With r2SCAN+rVV10, we obtain for the reaction C2H5* + H* → C2H6(g) (recombinative desorption) at two top atoms that face each other across a trough (Ga-C2H5 and Sb-H) on otherwise uncovered (110) surface of GaSb (1.58 nm² cell) a d(C–H) at the TS (bond formed) of 1.58 angstrom, a transition-state interatomic distance of the Ga–C bond broken in the reaction of 2.19 angstrom, a transition-state interatomic distance of the Sb–H bond broken in the reaction of 1.95 angstrom and a lower bound on ν_imag at the transition state of 1135 cm-1. With r2SCAN+rVV10, we obtain for the reaction C5H5* → C5H4* + H* (ligand's decomposition on a metal; following CpH → C5H5* + H) on bare Ta(110) (1.23 nm² cell) a transition-state interatomic distance of the C–H bond broken in the reaction of 1.48 angstrom and a lower bound on ν_imag at the transition state of 1265 cm-1.